Calculated properties

r2SCAN on r2SCAN+rVV10 geometries predicts that a surface W atom (bonded to 10 W, and to O of the adsorbate; 0.2 Å above the adsorbate-free surface's top heavy atom) beside intact adsorbed benzaldehyde on bare W(110) slab (θ = 0.88 nm⁻²) has a ground-state Bader charge of W of 0.47 e and a net Bader charge of the core-ionized tungsten atom, core-hole charge included of -0.09 e.